| Formula | System | Theory | Smallest bond length between C of the adsorbate and Ru of the surface [Å] | Longest C–C bond in the adsorbed species [Å] | max. Ru-C bond length (adsorbate) [Å] |
|---|---|---|---|---|---|
| Ru(PhEt)(chd) adsorbed on Ru(0001) precovered with 5.0 O per nm² | 1.59 nm² cell, PhEt: ethylbenzene, chd: 1,3-cyclohexadiene | rev-vdW-DF2 | 2.23 | 1.54 | 2.33 |